monoclinic Y2Pd2Al3 in No. 12 by r2SCAN -> Y 4d PDOS per atom integrated over occupied states 2.0, barycentre of the filled part of the Y 4d band referenced to the Fermi energy -2.18 eV, Pd 4d PDOS per atom integrated over occupied states 9.3, barycentre of the filled part of the Pd 4d band referenced to the Fermi energy -3.88 eV, Al 3p PDOS per atom integrated over occupied states 2.3, barycentre of the filled part of the Al 3p band referenced to the Fermi energy -2.87 eV
Cu[B(OH)4]Cl in P4/n by r2SCAN -> elastic tensor component C11 161 GPa, elastic tensor component C12 29.4 GPa, elastic tensor component C13 23.5 GPa, elastic tensor component C33 36.9 GPa, elastic tensor component C44 9.2 GPa, elastic tensor component C66 40.8 GPa
tetragonal YScPdAg in No. 99 by r2SCAN -> elastic tensor component C11 119 GPa, elastic tensor component C12 77.5 GPa, elastic tensor component C13 77.5 GPa, elastic tensor component C33 120 GPa, elastic tensor component C44 30.8 GPa, elastic tensor component C66 36.0 GPa
orthorhombic Ti2O in No. 63 by r2SCAN -> avg. Bader vol. (Ti) 12.8 Å3, avg. Bader vol. (O) 10.3 Å3
Ca3Mg2Cu4 in C2/m by r2SCAN -> bare intraband plasma frequency ħω_p 4.94 eV, smallest principal value of unscreened ħω_p 3.69 eV, lowest-energy plasmon 10.59 eV, LSPR quality factor −ε′/ε″ (λ = 633 nm) 1.7, solar absorptance at zero transmittance 23 %, visible light transmittance of a 10 nm film 46 %
orthorhombic HfRhSi2 in No. 63 by r2SCAN -> bare intraband plasma frequency ħω_p 4.20 eV, smallest principal value of unscreened ħω_p 2.88 eV, lowest-energy plasmon 20.08 eV, solar absorptance at zero transmittance 44 %, visible light transmittance of a 10 nm film 27 %, width of the hyperbolic frequency range 0.00 eV
triclinic GeAsP in No. 1 by r2SCAN+rVV10 -> Ge 4s PDOS per atom integrated over occupied states 1.5, germanium 4s band centre (filled states only, valence band top at zero) -8.26 eV, Ge 4p PDOS per atom integrated over occupied states 2.5, germanium 4p band centre (filled states only, valence band top at zero) -3.82 eV, As 4s PDOS per atom integrated over occupied states 1.7, arsenic 4s band centre (filled states only, valence band top at zero) -10.76 eV
orthorhombic Na2Ba4W2O11 in No. 38 by r2SCAN -> conduction-band effective mass along a 2.1 m0, effective electron mass in the c direction 2.2 m0, electron effective mass along b 2.7 m0
tetragonal RbLaSe4 in No. 125 by r2SCAN+rVV10 -> V/N 29.8 Å³ per atom
monoclinic Ni8BP2 in No. 12 by r2SCAN -> PDOS(EF) of nickel 3d orbitals per eV per atom of Ni 0.46, PDOS(EF) of boron 2p orbitals per eV per atom of B 0.17, PDOS(EF) of phosphorus 3p orbitals per eV per atom of P 0.22
orthorhombic BiSc2NbO8 in No. 65 by r2SCAN -> average net Bader charge per Bi atom 2.65 e, average net Bader charge per Sc atom 2.15 e, average net Bader charge per Nb atom 2.93 e, average net Bader charge per O atom -1.24 e
rhombohedral La3BiS6 in No. 148 by r2SCAN+rVV10 -> elastic tensor component C15 2.4 GPa
orthorhombic YbB4O7 in No. 31 by r2SCAN -> zz component of the Yb electric-field-gradient tensor in its principal axis system 7.46 ×10²¹ V/m², EFG asymmetry (Yb) 0.78
tetragonal Ti3VC4 in No. 139 by r2SCAN -> zz component of the V electric-field-gradient tensor in its principal axis system -1.56 ×10²¹ V/m², EFG asymmetry (V) 0.00, V NQCC (absolute value) 1.96 MHz, position of the highest-frequency peak in the vanadium NQR spectrum 0.421 MHz
hexagonal Sr2LaSi6 in No. 191 by r2SCAN -> closest Si–Si contact distance 2.37 Å, dNN(La–Si) 3.29 Å, dNN(Sr–Si) 3.30 Å
cubic Fe2Pt6B in No. 225 by r2SCAN -> zz component of the Fe electric-field-gradient tensor in its principal axis system 8.18 ×10²¹ V/m², EFG asymmetry (Fe) 0.00, zz component of the B electric-field-gradient tensor in its principal axis system 0.02 ×10²¹ V/m²
rhombohedral Pt2AuSi4 in No. 166 by r2SCAN -> enthalpy of formation -0.35 eV atom⁻¹
hexagonal ScPtAs in No. 189 by r2SCAN -> plasma frequency 1.15 eV, root mean square (RMS) electron velocity on the Fermi surface 3.23 ×10⁵ m/s, ρ0 × λ 129 ×10⁻¹⁶ Ω m², smallest intraband plasma frequency 1.01 eV, ωp,max 1.39 eV, ρλ product along the best axis 87.7 ×10⁻¹⁶ Ω m²
monoclinic SrMg5Br12 in No. 12 by r2SCAN+rVV10 -> hole effective mass perpendicular to the ab plane 0.54 m0, m*h,a 3.9 m0, hole effective mass along the b axis 4.0 m0
La2MgIr2Al in Ibam by r2SCAN -> PDOS(EF) of lanthanum 5d orbitals per eV per atom of La 0.78, PDOS(EF) of lanthanum 4f orbitals per eV per atom of La 0.089, PDOS(EF) of iridium 5d orbitals per eV per atom of Ir 0.31, PDOS(EF) of aluminum 3p orbitals per eV per atom of Al 0.42
orthorhombic LaPt3In2 in No. 62 by r2SCAN -> DOS at EF with SOC 0.34 per eV per atom
monoclinic CaNi2(PO4)2 in No. 15 by r2SCAN+U -> bulk modulus K 82 GPa
orthorhombic La2Zn3Si6 in No. 63 by r2SCAN -> 450 nm reflectance 57 %, 550 nm reflectance 52 %, 633 nm reflectance 53 %, 650 nm reflectance 53 %
SrCuZnF6 in C2 by r2SCAN -> modulus of rigidity 25.1 GPa, elastic modulus (E) 65.7 GPa, Poisson ratio 0.31, density 4.46 g cm⁻³, K 54.7 GPa, universal elastic anisotropy (AU) 0.91
trigonal RaFeRuO6 in No. 149 by r2SCAN+U shifted to the HSE06 gap -> real part of the refractive index at 589 nm with the electric field perpendicular to c 3.12, refractive index nc at 589 nm 2.54
monoclinic V4Mo5 in No. 12 by r2SCAN -> interband part of Im ε(ω) at a photon energy of 0.5 eV 136, interband part of Im ε(ω) at a photon energy of 0.75 eV 65, interband part of Im ε(ω) at a photon energy of 1 eV 45, interband part of Im ε(ω) at a photon energy of 1.25 eV 38, interband part of Im ε(ω) at a photon energy of 1.5 eV 33, interband part of Im ε(ω) at a photon energy of 2 eV 29
BeCdSn2As4 in I-4 by r2SCAN+rVV10 shifted to the HSE06 gap -> calculated absorption onset energy minus bandgap 0.09 eV, direct-transition absorption onset at α = 10 × 10⁴ cm⁻¹ 1.92 eV, α_direct at λ = 589 nm 21 per μm, theoretical maximum power conversion efficiency of a 0.5 μm thick solar cell from direct absorption 24.9 %
monoclinic Mo2S3 in No. 11 by r2SCAN -> real dielectric function ε1(633 nm) 13, imaginary part of the dielectric constant at a wavelength of 633 nm 11
orthorhombic TiBi2 in No. 70 by r2SCAN -> closest Ti–Ti contact distance 2.94 Å, dNN(Ti–Bi) 2.95 Å
1T-MoS2 by r2SCAN+rVV10 -> elastic tensor component C11 191 GPa, elastic tensor component C12 7.9 GPa, elastic tensor component C13 28.0 GPa, elastic tensor component C33 45.0 GPa, elastic tensor component C44 18.1 GPa, elastic tensor component C14 -8.7 GPa
monoclinic Li3Ta12O31 in No. 6 by r2SCAN -> dNN(Ta–O) 1.87 Å, dNN(Li–O) 1.91 Å
Y3Co2Al5 in P4/mbm by r2SCAN -> net magnetization 0.00 μB/atom